Calculated properties

According to PBEsol on HSE06 geometries, the (Zn_Ga + Cd_Ga) complex in hexagonal GaN (charge -1, spin 1/2, about C1 symmetry, nucleus: Ga with 4 N at 1.91 to 1.95 Å, 1.91 Å from the atom with the most spin) has a ⁶⁹Ga nuclear quadrupole coupling eQV_zz/h of -9.48 MHz and a Voronoi spin population of the atom of -0.001 electrons.
According to DD-PBE0 on HSE06 geometries, Ir_Ga in monoclinic Ga₂O₃ (charge +2, spin 1, on the Ga site with 6 O at a mean 2.00 Å, about Cs symmetry, nucleus: Ga with 4 O at 1.82 to 1.90 Å, 3.41 Å from the atom with the most spin, mean of 2 alike) has a ⁶⁹Ga nuclear quadrupole coupling eQV_zz/h of 25.2 MHz and a Voronoi spin population of the atom of 0.000 electrons.